ScGa$_4$AlP$_6$ [No. 156] | HISS | CBM effective mass 1.40 m₀
LiScRhSb [No. 216] | DFT (r2SCAN) | CBM effective mass 0.48 m₀
ordered AlP$_{0.2}$Sb$_{0.8}$ [No. 160] | DFT (r2SCAN) | CBM effective mass 0.18 m₀
TiO$_3$ [No. 63] | rVV10 (remark: doubtful) | CBM effective mass 3.08 m₀